Computed values

* Hg₂AsI₂ in P-1, with the lattice vectors of Hg₂SbI₂: rVV10 calculated band-gap energy 1.5 eV